Task: estimate the DFT-PBEsol result for the yttrium tantalum niobium oxide Y₆TaNbO₁₄ (No. 12) (remark: doubtful: the cell and its end members may not have kept one structure).
Answer: mixing energy relative to Y₃TaO₇ and Y₃NbO₇ in the Cmcm structure 0.015 meV/atom